According to LAK on r²SCAN geometries, an In atom (with a share of the trapped electrons; neighbours O at 2.10, 2.10 and 2.14 Å; nearest metal In at 2.84 Å; 1.42 Å from the defect) at an O vacancy (charge 0; the missing O was bonded to 4 In; nearest metals In at 1.4 Å, In at 2.0 Å, In at 2.4 Å, In at 2.8 Å and Zn at 3.7 Å) in In-Zn-O in the amorphous phase (In:Zn at. ratio 2:1) (remark: such values missed their lab check, which had only other elements; a learned potential made the glass) has a ¹¹⁵In NMR quadrupolar coupling parameter C_Q of 211 MHz and an EFG asymmetry parameter η of 0.26. At the HSE06 on r²SCAN geometries level, an In atom (bonded to 5 O; 2.98 Å from the defect) at interstitial H (charge -1; as H on metal; nearest metals In at 1.8 Å, Ga at 2.5 Å, Zn at 2.7 Å, In at 3.0 Å and Ga at 3.1 Å) in amorphous In-Ga-Zn oxide (In:Ga:Zn = 3:2:1) (remark: such values missed their lab check, which had only other elements; a learned potential made the glass; usually not the lowest form at this charge) shows a ¹¹⁵In NMR quadrupolar coupling parameter C_Q of 130 MHz. According to r²SCAN with semicore states, an In atom (bonded to 6 O at 2.12 to 2.32 Å) in amorphous In-Ga-Zn oxide (In:Ga:Zn = 5:1:6) (defect-free, quenched sample 7) (remark: such values missed their lab check, which had only other elements; a learned potential made the glass) has a ¹¹⁵In NMR quadrupolar coupling parameter C_Q of 242 MHz. According to LAK on r²SCAN geometries, an In atom (bonded to 6 O at 2.10 to 2.37 Å) in amorphous indium gallium zinc oxide with an atomic ratio of In:Ga:Zn = 2:1:3 (defect-free, melt-quenched sample 3) (remark: such values missed their lab check, which had only other elements; a learned potential made the glass; the sign means little, as η is near 1) has a ¹¹⁵In NMR quadrupolar coupling parameter C_Q of 188 MHz.